DFT results

BiCl6KNa2 in R3; r²SCAN with spin–orbit coupling; r²SCAN bandgap including SOC 3.45 eV
F6PbZn in R-3; r²SCAN with spin–orbit coupling; r²SCAN bandgap including SOC 2.56 eV
Ge5Nb4Pt5 in I-4; r²SCAN with spin–orbit coupling; r²SCAN bandgap including SOC 0.98 eV
BiPo2Rb in R-3m; r²SCAN with spin–orbit coupling; r²SCAN bandgap including SOC 0.00 eV